Ir2Pt2GeSi3 [Pm] (+2% uniaxial strain along [100]) was studied in PBEsol, where its electronic density of states near the Fermi level (within about 0.2 eV) equals 0.167 states/eV per atom, its ΔE vs. the undeformed cell equals 5.594 meV/atom and its uniaxial stress (tension positive) equals 5.973 GPa.
fluorite-type PtGa2 [Fm-3m] was studied in PBE, where its electronic density of states near the Fermi level (within about 0.2 eV) equals 0.440 states/eV per atom, its mean carrier speed at the Fermi energy equals 9.525 10⁵ m/s, its Hill shear modulus equals 18.81 GPa, its aggregate Young's modulus Y (VRH) equals 53.33 GPa, its stiffness matrix element C11 equals 124.9 GPa and its stiffness matrix element C12 equals 99.79 GPa.
Mo2SSe3 [P3m1] was studied in TPSS (remark: doubtful: it includes the strain energy of another functional's geometry), where its formation energy from the elements equals -0.71 eV atom⁻¹.
monoclinic WReS3Se [Cm] was studied in PBE+D3(BJ), where its V/N equals 17.7 A^3/atom.
monoclinic Ta3W4Ag intermetallic [Pm] (+0.5% [010] uniaxial strain) was studied in EAM (force field), where its ΔE vs. the undeformed cell equals 0.379 meV/atom and its uniaxial stress (tension positive) equals 1.409 GPa.
rhombohedral ordered Mg3Sb1.5As0.5 [R-3m] was studied in MACE-MPA-0 (machine-learned potential), where its lowest ω_opt(Γ) (< 0 if imaginary) equals -48.89 cm^-1.
Within PBEsol, cubic MgTi2O4 (under an applied pressure of 10 GPa) is found to have an electronic density of states near the Fermi level (within about 0.4 eV) of 0.530 states/eV per atom.
Within PET-MAD-S 1.6 (machine-learned potential), orthorhombic CdBe4SSe4 [Imm2] is found to have a bulk modulus B of 74 GPa.
Within r2SCAN, tetragonal strontium titanate [P4mm] (+1.6% (001) biaxial strain, out-of-plane dimension fixed) is found to have an electron band mass of 0.64 mₑ. In the lab, SrTiO3 (phase not stated) shows an electron mass of 5.1 m_e (7.5e+19 carriers per cm³, 4.2 K, density-of-states, all ellipsoids, n-type hydrogen-reduced, magnetic susceptibility).
cubic CoNi3Cu8 intermetallic [Pm-3m] was studied in PBE, where its V/N equals 13.9 A^3/atom.
hexagonal KYMn2O6 (potassium yttrium manganese oxide) [P-6m2] was studied in MACE-MPA-0 (machine-learned potential), where its V/N equals 11.9 A^3/atom.
A 2D sheet of ZrHfSe2Te2 was studied in PBEsol, where its ⟨dNN⟩ equals 2.720 Å, its thickness between the outermost atoms equals 3.364 Å, its unit cell dimension a equals 3.807 Å, its b equals 6.588 Å and its mean bond length between the Hf site and its 6 nearest neighbours equals 2.758 Å.
trigonal Pb3C2Ge [P3m1] was studied in r²SCAN+rVV10, where its electronic density of states near the Fermi level (within about 0.2 eV) equals 0.203 states/eV per atom.
Within PET-OMAD-S (machine-learned potential), trigonal InGa3Al2N6 (indium gallium aluminum nitride) [P3m1] ((0001)-plane biaxial strain: +1.5%) is found to have a V/N of 12.0 A^3/atom.
Within PET-OMat-S (machine-learned potential), tetragonal Ti7C3N4 [I4mm] is found to have a bulk modulus B of 256 GPa.
Within PBEsol, CdHfO3 [R3c] is found to have a V/N of 12.7 A^3/atom.